[DFT (PBEsol)] monoclinic BaSiSe3 (C2/m, no. 12): calculated widest gap near the Fermi level = 2.020 eV, calculated gap between filled and empty levels = 2.020 eV
[DFT (r2SCAN)] orthorhombic perovskite LaGaO3: lattice constant a = 5.502 Å, lattice constant b = 7.785 Å, lattice constant c = 5.521 Å [experimental value: a = 3.875 Å (perovskite, on the paper's own axes)]